{"compound": "Mn5MgO8", "space_group": "I-4m2, #119", "method": "r2SCAN+rVV10", "energy of formation [eV per atom]": -2.26}
{"compound": "NdPrSb4", "space_group": "C2/m, #12", "system": "wavelength: 633, thickness: 10", "method": "DFT-r2SCAN", "least plasma energy over polarisations [eV]": 1.11, "ratio of the second-greatest to the greatest of the three principal plasma energies": 0.76, "reflectance at 633 nm [%]": 48, "plasmonic quality −ε1/ε2 at 633 nm": 0.00, "lightness L*": 71, "redness a*": 4}